{"formula": "reaction Mo(C6H6)2* + O* → Mo(cyclo[CCHCHCHCHCH])(C6H6)* + OH* on Mo(321)", "xc": "rev-vdW-DF2", "remark": "this method missed its lab check", "activation energy E_a (reference: reactants adsorbed separately) [eV]": 1.78}
{"formula": "reaction CH3C(CH2)C(CH2)(CH3)O* + O* → CH3C(CH2)(O)C(CH2)CH2* + OH* on the Ru(10-11) surface", "xc": "optB88-vdW//rev-vdW-DF2", "remark": "the same calculation in rev-vdW-DF2 missed its lab check", "activation energy E_a (reference: reactants adsorbed separately) [eV]": 1.51}